Simulation summary

Task: estimate the LDA result for Ti3Si5C8 in P-4.
Answer: theoretical smallest direct gap 0.946 eV

Task: estimate the MACE-MPA-0 (machine-learned potential) result for Ruddlesden-Popper strontium orthotitanate in I4/mmm.
Answer: bulk modulus 120 GPa